Calculated properties

Within DFT (r2SCAN), BiSeI (Pnma) is found to have a band gap Eg neglecting spin-orbit coupling (r2SCAN) of 1.84 eV. When BiSeI (Pnma) is measured, the optical gap is 1.28 eV (optical absorption). Ta2CAs (R3m) was studied in DFT (r2SCAN), where its Vzz(C) equals 0.02 ×10²¹ V/m², its Vzz(As) equals -0.45 ×10²¹ V/m², its (Vxx − Vyy)/Vzz at the As site equals 0.00, its abs(CQ) for As equals 3.38 MHz and its highest zero-field quadrupole resonance frequency of the As nuclei equals 1.69 MHz. InRh4S8 (F-43m) was studied in DFT (r2SCAN), where its shortest Rh–S distance equals 2.34 Å and its shortest In–S distance equals 2.47 Å. Within DFT (r2SCAN), Ti3Mn2In (P4/mmm) is found to have a bulk modulus B of 153 GPa. Within DFT (r2SCAN), SrPdO3 (Pnma) is found to have a mh* along b of 1.9 m₀, a mh* (∥ a) of 3.3 m₀ and a mh* along c of 6.8 m₀. K2V3MoF12 (R-3m) was studied in r²SCAN+U, where its calculated band gap in the semiconducting spin channel equals 7.32 eV. CsRb2Mn3Cl9 (R-3m) was studied in r²SCAN+U+rVV10, where its me* in the ab plane equals 4.2 m₀. Within DFT (r2SCAN), V4W2Al3 (P-1) is found to have an elastic stiffness constant C11 of 386 GPa, an elastic stiffness constant C12 of 81.3 GPa, an elastic stiffness constant C13 of 100 GPa, an elastic stiffness constant C22 of 329 GPa, an elastic stiffness constant C23 of 135 GPa and an elastic stiffness constant C33 of 336 GPa. Y6RhSn2 (P-62m) was studied in DFT (r2SCAN), where its elastic shear modulus equals 22.0 GPa, its elastic modulus (E) equals 59.2 GPa, its Poisson's ratio equals 0.35, its ρ_calc equals 5.81 g/cm3, its inverse volume compressibility equals 63.6 GPa and its universal anisotropic index equals 2.5. Rb2FeNpO6 (Fm-3m) was studied in r²SCAN+U, where its E_form equals -2.15 eV per atom. Within DFT (r2SCAN), Ca2MgPd3As4 (P-4m2) is found to have a calculated electronic band gap of 0.00 eV. Ca3Ni (Cmcm) was studied in r²SCAN+rVV10, where its L* (CIELAB colour) equals 85, its a* (CIELAB colour) equals 0.00, its CIELAB yellow-blue coordinate b* equals 5 and its CIE 1976 a,b chroma equals 5.